When a 2D form of diantimony trisulfide (Sb2S3) (in-plane εxx = εyy = +2.4%) is calculated with HSE06@PBE, the electron affinity is 4.44 eV.
We ran PBEsol+D3 on a 2D form of Zn2PBr (+0.75% uniaxial strain along the shortest lattice vector) (remark: doubtful) and found that its electron affinity is 3.83 eV.
When a 2D form of ordered MoSe0.5Te1.5 (+0.5% uniaxial strain along the shortest lattice vector) is calculated with WC (remark: doubtful), the electron affinity is 3.99 eV.
When a 2D form of diantimony tritelluride (Sb2Te3) (in-plane εxx = εyy = +6%) is calculated with PBEsol, the electron affinity is 5.16 eV.
When a 2D form of Bi2Sb2Se3Te3 is calculated with PBEsol (remark: doubtful), the electron affinity is 4.89 eV.
We ran HSE06@PBE on a sheet of MoSTe (-1% biaxial strain in its plane) (remark: doubtful) and found that its electron affinity is 2.96 eV.
When a 2D form of arsenous iodide (AsI3) is calculated with LDA, the electron affinity is 4.05 eV.
When a 2D form of ordered SnS0.5Se1.5 is calculated with PBEsol (remark: doubtful: the cells may differ in a second way, such as a distortion that only some of them made, so their differences needn't come from the stated change), the electron affinity is 5.34 eV.
When a 2D form of tungsten(IV) sulfide (WS2) (in-plane εxx = εyy = +2%) is calculated with revPBE, the electron affinity is 4.20 eV.
We ran LDA on a 2D form of ordered WS1.5Se0.5 (+2% uniaxial strain along the shortest lattice vector) (remark: doubtful) and found that its electron affinity is 3.84 eV.
When a 2D form of Ti3SnSe8 (in-plane εxx = εyy = +1%) is calculated with HSEsol (remark: doubtful: the run may have ended in a false, metastable or unconverged electronic or spin state), the electron affinity is 5.63 eV.
When a sheet of V2MoO8 is calculated with PBE (remark: doubtful), the electron affinity is 7.15 eV.
We ran PW91 on a 2D form of GeSSe (uniaxially strained in-plane by +2.4%, normal to a shortest lattice vector, remaining dimensions unchanged) (remark: doubtful) and found that its electron affinity is 5.73 eV.
When a 2D form of CdSnCl4 is calculated with PBE, the electron affinity is 3.78 eV.
When a 2D form of gallium monosulfide (GaS) is calculated with PBE, the electron affinity is 3.93 eV.
We ran HSEsol on a sheet of GeC (+1.6% uniaxial strain along a shortest lattice vector) and found that its electron affinity is 2.56 eV.
When a sheet of GeSe (+0.75% uniaxial strain along a shortest lattice vector) is calculated with PBE, the electron affinity is 3.43 eV.
We ran PBEsol on a 2D form of GaAsSe2Te (remark: doubtful) and found that its electron affinity is 5.33 eV.
We ran revTPSS on a 2D form of TiSn2S6 and found that its electron affinity is 5.83 eV.
We ran PBEsol on a 2D form of gallium monoselenide (GaSe) (in-plane εxx = εyy = +0.8%) and found that its electron affinity is 3.93 eV.
When a 2D form of stannic selenide (SnSe2) is calculated with PW91, the electron affinity is 5.35 eV.
When a 2D form of CaZnBr4 is calculated with MS2, the electron affinity is 3.64 eV.
We ran PBEsol on a 2D form of HfSn2S6 and found that its electron affinity is 5.61 eV.
We ran PBE on a 2D form of Sc2Sb2Se3Te3 (remark: doubtful) and found that its electron affinity is 4.72 eV.